Calculated properties

PET-MAD (a learned potential) run on Ge diffusion via the O–Ge–O path, with Ge substituted for Si⁴⁺, at the +3.0%-strained SiO2/Si(001) interface (model A, hop around site 1, ∠Si–O–Si = 118° and 132°) finished: formation energy relative to the atom in crystalline Si = 1.94 eV, energy change in the hop = 0.228 eV